Simulation summary

crystal  symmetry  method  result
Hf1 Hg1 La1 Sb3  P21/m, No. 11  MACE-MPA-0 (machine-learned potential)  lowest zone-center optical phonon frequency (negative if imaginary) 30.25 cm-1
Ag4 Sc1 Zr3  I4mm, No. 107  GGA-PBEsol  mean atomic volume 19 Å3/atom